DFT results

| formula | system | theory | remark | shortest bond length between an C atom of the adsorbate and an Cu atom of the surface [Å] |
|---|---|---|---|---|
| W(CO)6 on the bare copper (111) surface | coverage 1.14 per nm², intact | rev-vdW-DF2 | at best metastable, as a reacted form is lower in r2SCAN+rVV10 | 2.02 |